Calculated properties

HSE predicts that NaVN2 (Fd-3m) has a theoretical band gap of 1.33 eV.

HSE predicts that Ag2HfBr5I (I4mm) has a theoretical band gap of 2.87 eV.

optB88-vdW gives Cu5AgP (P4/mmm) a theoretical band gap of 0.00 eV.

r²SCAN predicts that Ta2V3W (R-3m) (+2% biaxial strain in the (11-20) plane) has a theoretical band gap of 0.00 eV.

DD-RSH-CAM gives Y3Al3In2N8 (P2/m) a theoretical band gap of 3.12 eV.

HSE predicts that Cd4HgTe2Se3 (Cm) (+3% biaxial strain parallel to (100)) has a theoretical band gap of 0.36 eV.

GW (G0W0@HSE06) gives Pb3CdSe4 (Amm2) (P = 4 GPa) a theoretical band gap of 0.75 eV.

DD-r2SCANH gives CsBiSSe (R3m) (-1.6% biaxial strain parallel to (0001)) a theoretical band gap of 2.20 eV.

B3LYP gives CH7N7O4 (Pc) (-0.75% biaxial strain parallel to (001)) a theoretical band gap of 4.04 eV.

GGA-PBEsol predicts that Sr2WTiO6 (C2/m) (under uniaxial strain of -1.6% in the [100] direction) has a theoretical band gap of 0.00 eV.

SCAN0 gives KLiNb2O6 (Amm2) a theoretical band gap of 4.83 eV.

HSE gives WGaBr6 (F-43m) (same cell size and shape as WGaCl6) a theoretical band gap of 0.00 eV.

LC-ωPBE predicts that Sn2BiNbO6 (R3) (under uniaxial strain of +3% in the [11-20] direction) has a theoretical band gap of 7.22 eV.

HSE gives Ge3Sn2SeTe4 (Imm2) (+2% biaxial strain in the (001) plane) a theoretical band gap of 0.34 eV.

r²SCAN gives C14H8CuP6O2 (P-1) (P = 3 GPa) a theoretical band gap of 0.00 eV.

sX-LDA gives Ga4In4P5As3 (Pmm2) a theoretical band gap of 0.87 eV.

non-SCC DFTB+LJ (tight binding) gives C20H19NO4 (P-1) (-1.2% biaxial strain parallel to (010)) a theoretical band gap of 2.35 eV.

GGA-PBEsol predicts that K2NaTa3O9 (P-3m1) (-0.8% biaxial strain parallel to (0001)) has a theoretical band gap of 2.18 eV.

DFT-LDA predicts that XeF2 (I4/mmm) has a theoretical band gap of 2.24 eV.

HSE06+D3(BJ) predicts that C8H6BrN3O2 (P-1) has a theoretical band gap of 3.84 eV.

GGA-PBEsol gives KAlZr2O6 (Pmmm) a theoretical band gap of 2.14 eV.

r²SCAN predicts that K6AsBi (P-6m2) has a theoretical band gap of 0.44 eV.

HISS gives CuNiO2 (I4122) (+3% biaxial strain parallel to (100)) a theoretical band gap of 0.00 eV. In the lab, CuNiO2 (phase not stated) shows a band gap of 2.4 eV (sol-gel film on p-Si).

r²SCAN gives Cd4SnSe5 (R-3m) a theoretical band gap of 0.00 eV.